Crystal	Symmetry	System	Method	Remark	ΔEf [eV]
C15 MgZn2	Fd-3m	neutral Mg vacancy, 24-atom cell, Mg-rich	LDA	doubtful	1.72
gallium aluminum antimonide GaAl5Sb6	P3m1	neutral aluminum self-interstitial (Al_i), supercell size: 48 atoms, reference: pure elements	LDA	doubtful	1.43
BTO	Pm	neutral vacancy on the titanium sublattice (V_Ti), supercell size: 30 atoms, reference: pure elements	MACE-MPA-0+D3(BJ) (machine-learned potential)	-	13.81
sodium cadmium antimonide NaCdSb	Pnma	neutral vacancy on the cadmium sublattice (V_Cd), supercell size: 24 atoms, reference: pure elements	PET-OMat-S (machine-learned potential)	-	1.03
strontium titanium tantalum oxide Sr2TiTaO6	P4/mmm	neutral vacancy on the strontium sublattice (V_Sr), supercell size: 30 atoms, reference: pure elements	vdW-DF-C09	doubtful: it includes the strain energy of another functional's geometry	3.98
SnPb3SSe2Te	Pmmm	neutral antisite lead on the sulfur sublattice (Pb_S), supercell size: 32 atoms, reference: pure elements	MACE-MPA-0 (machine-learned potential)	-	2.36
selenium	P3_121	neutral oxygen interstitial (O_i), supercell size: 27 atoms, reference: pure elements	r²SCAN	doubtful: it includes the strain energy of another functional's geometry	0.45
tantalum niobium carbide Ta2NbC3	P-3m1	neutral antisite tantalum on the niobium sublattice (Ta_Nb), supercell size: 24 atoms, reference: pure elements	PET-OMat-S (machine-learned potential)	-	-0.21
ordered Ga1.5Al0.5NP	P3m1	neutral vacancy on the gallium sublattice (V_Ga) (site 1 of 3), supercell size: 32 atoms, reference: pure elements	LDA	doubtful: it includes the strain energy of another functional's geometry	1.74
ordered BaZr0.5Ti0.5O3	Fm-3m	neutral vacancy on the barium sublattice (V_Ba), supercell size: 40 atoms, reference: pure elements	GGA-PBE	doubtful: it includes the strain energy of another functional's geometry	8.33
Ta2Si	Fm-3m	neutral Ta vacancy, 24-atom cell, Si-rich	PW91	doubtful: it includes the strain energy of another functional's geometry	0.92
antiperovskite Sr3PbO	Pm-3m	neutral vacancy on the oxygen sublattice (V_O), supercell size: 40 atoms, reference: pure elements	MACE-MPA-0 (machine-learned potential)	-	6.60
tantalum niobium molybdenum phosphide TaNbMoP3	P3m1	neutral carbon interstitial (C_i), 24-atom supercell at +1% equibiaxial strain parallel to (0001), pure elements as reservoirs	GGA-PBEsol	-	3.37
Mg4CdZnO6	P2/m	neutral Mg vacancy (site 2 of 2), 24-atom cell, from the pure elements	r²SCAN	-	8.13
In5GaAs5Sb	P3m1	neutral In vacancy (site 1 of 5), 48-atom cell, from the pure elements	WC	doubtful: it includes the strain energy of another functional's geometry	2.20
ordered Sc0.5In0.5N	I4_1/amd	neutral antisite indium on the scandium sublattice (In_Sc), supercell size: 32 atoms, reference: pure elements	vdW-DF-C09	doubtful: it includes the strain energy of another functional's geometry	4.75
L21 AuAgZn2	-	neutral vacancy on the zinc sublattice (V_Zn), supercell size: 32 atoms, reference: pure elements	BLYP	doubtful: it includes the strain energy of another functional's geometry	-0.09
Ta6SnPb intermetallic	Pm-3	neutral vacancy on the lead sublattice (V_Pb), supercell size: 32 atoms, reference: pure elements	GGA-PBE	doubtful: it includes the strain energy of another functional's geometry	2.32
PtCuAl2 intermetallic	P4/mmm	neutral antisite platinum on the copper sublattice (Pt_Cu), supercell size: 32 atoms, reference: pure elements	PET-OMAD-S (machine-learned potential)	-	-1.40
rock salt niobium monocarbide	-	neutral vacancy on the niobium sublattice (V_Nb), 54-atom cell, Nb-rich growth conditions	GGA-PBEsol	-	4.70
HfZrTi2N4	R-3m	neutral Hf vacancy, 32-atom cell, from the pure elements	PET-MAD-S 1.6 (machine-learned potential)	-	2.63
W4Mo3 intermetallic	I4/mmm	neutral vacancy on the tungsten sublattice (V_W) (next to 8 Mo), 35-atom cell, W-rich growth conditions	GGA-PBEsol	doubtful	3.14
K2S	Fm-3m	neutral K interstitial, 24-atom cell, K-rich	GGA-PBEsol	-	1.18
Ge11Si	P1	neutral antisite silicon on the germanium sublattice (Si_Ge) (site 11 of 11), 24-atom cell, Si-rich growth conditions	LAK	doubtful: it includes the strain energy of another functional's geometry	0.08